pristine TiN(100) compared to amorphous Si3N4 bearing NH2 (4.3 nm⁻²) and NH (4.3 nm⁻²), initial uptake of tricarbonyl(1,3-cyclohexadiene)ruthenium after the inhibitor bis(dimethylamino)dimethylsilane (100 Pa; a layer with a one-molecule gap in each cell wherever it stays), precursor supplied at 10 Pa by transition-state theory on r2SCAN+rVV10 (no better than guessing on published processes) (remark: this method missed its lab check on sticking probabilities; first steps on ideal surfaces, not a film's selectivity; one patch of a glass that a learned potential made; the slab has a lower form; this approach missed its lab check on selectivity; uptake on TiN(100) is rough) -> log10 of the uptake rate on TiN(100) over that on Si3N4 (150 °C) 14.4, log10 of the uptake rate on TiN(100) over that on Si3N4 (250 °C) 11.6
gas-phase ion-pair formation e⁻ + InH(NMe3) → InH⁻ + NMe3⁺ + e⁻ by ωB97M-V//ωB97X-D3(BJ) (remark: not checked against measurements) -> thermochemical threshold energy at 0 K 7.98 eV
an isolated pair of neutral Ta and Bi atoms, lowest electronic state found by scalar-relativistic r2SCAN -> energy of the next electron configuration found above the lowest (1.5 Å apart) 0.72 eV, energy of the next electron configuration found above the lowest (1.6 Å apart) 0.30 eV, energy of the next electron configuration found above the lowest (1.8 Å apart) 0.24 eV, energy of the next electron configuration found above the lowest (2 Å apart) 0.11 eV, energy of the next electron configuration found above the lowest (2.2 Å apart) 0.10 eV
cubic indium oxide, silicon at the indium position (Si_In), charge +1, on the In site with 6 O at 2.18 Å, atom: O with 1 Si at 1.86 Å and 3 In at 2.22 to 2.31 Å, 1.9 Å from the defect by PBEsol ΔSCF on r2SCAN geometries (remark: such values missed their lab check) -> core-level O 1s binding-energy shift (relative to the perfect crystal) 0.49 eV
hydroxylated α-Al2O3(0001) (15.3 bridging OH/nm²), Hf atom (bonded to 4 O, and to 3 O of the surface) of intact adsorbed Hf(OMe)4, surface coverage 0.73 nm⁻² by r2SCAN ΔSCF on r2SCAN+rVV10 geometries (remark: not checked against measurements; less sure for a transition metal in a compound) -> core-level Hf 4f7/2 binding-energy shift (relative to Hf bonded to 4 O in gaseous Hf(OMe)4) -1.39 eV, initial-state part of the Hf 4f7/2 shift (relative to Hf bonded to 4 O in gaseous Hf(OMe)4) -0.39 eV, final-state (screening) part of the Hf 4f7/2 shift (relative to Hf bonded to 4 O in gaseous Hf(OMe)4) -1.00 eV
gaseous Si(OH)(OMe)2⁻, singlet, anion of: hydroxodimethoxosilicon by ωB97X-D3(BJ) -> Hirshfeld charge on the Si atom -0.02 e, Hirshfeld charge on the hydroxo ligand -0.28 e, Hirshfeld charge on each methoxo ligand -0.35 e
gaseous Ti(NMe2)2(OH)2⁺, doublet, cation of: bis(dimethylamido)dihydroxotitanium by ωB97X-D3(BJ) -> Hirshfeld charge on the Ti atom 0.66 e, least positive Hirshfeld charge on one dimethylamido ligand 0.19 e, most positive Hirshfeld charge on one dimethylamido ligand 0.37 e, Hirshfeld charge on each hydroxo ligand -0.11 e, Hirshfeld spin population on the Ti atom -0.16, lowest Hirshfeld spin population on one dimethylamido ligand 0.36
clean Ru(0001), reaction [C2H5O]* + Ru(chd)(CO)3 → [C2H5O]Ru(chd)(CO)2* + CO (Ru(chd)(CO)3 = tricarbonyl(1,3-cyclohexadiene)ruthenium) at a full inhibitor layer of ethanol (bound by EtOH → C2H5O* + ½ H2; 5.7 per nm²), in-plane cell area 1.57 nm² by r2SCAN+rVV10 -> reacting Ru-O distance at the transition state 2.20 Å, reacting Ru-C distance at the transition state 2.50 Å